B2 AlRh(110) slab, thickness t = 10.6 Å / GGA-PBE / work function 4.85 eV
Cu2SrN2(110) slab (space group No. 10), thickness t = 7.5 Å / GGA-PBEsol / work function 3.51 eV
Ag2Ba2CS(11-20) slab (space group No. 187), thickness t = 8.5 Å / GGA-PBEsol / work function 3.19 eV
NbTi2CN2(010) slab (space group No. 44), thickness t = 4.3 Å / GGA-PBEsol / work function 3.02 eV
Ta2C, film with its surfaces parallel to the (10-10) planes, roughly 8 angstroms thick / GGA-PBE / work function 3.71 eV
CuCo(11-20) slab (space group No. 187), thickness t = 6.1 Å / GGA-PBEsol / work function 4.57 eV
BiSbSe3, I substitutional on Se (next to 3 Sb) in a sheet, 1 of 21 replaced / BLYP+D3 (remark: doubtful) / work function 3.84 eV
TiWO4(100) slab (space group No. 65), thickness t = 13.3 Å / r2SCAN meta-GGA / work function 4.75 eV